BiCo3O8 [C2/m] / r²SCAN+U / energy above hull 196 meV/atom / density 6.09 g/cm³ / formation energy with spin-orbit coupling -0.830 eV/atom
KLi2AsBr6 [R-3] / r²SCAN+rVV10 / electron mass (in the ab plane) 3.1 m_e / electron mass (along c) 5.8 m_e